Within HSE06, Sn₄BN₃ (Pm-3m) is found to have a calculated band gap of 0.00 eV.
Within PET-OMAD-S (machine-learned potential), NbTi₂Ru₃ (P4/mmm) (remark: without LO-TO splitting) is found to have a top optical phonon of 338 cm-1.
Within mBEEF, Rb₂Li₂PtO₄ (C2/m) (remark: doubtful: the cell isn't fully relaxed) is found to have an energy of formation of -1.49 eV/atom.
Within SevenNet-l3i5 (machine-learned potential), HfWRuC (P-6m2) is found to have a bulk modulus of 258 GPa.